1. Al2Cu4TiSc in P4/mmm, neutral copper-site vacancy, 32 atoms per supercell, pure elements as reference: HSE (remark: doubtful: it includes the strain energy of another functional's geometry) formation energy 0.9 eV
2. KCa2O6I in R3, neutral Ca-on-I antisite, 40-atom cell, from the pure elements: GGA-PBEsol formation energy 3.3 eV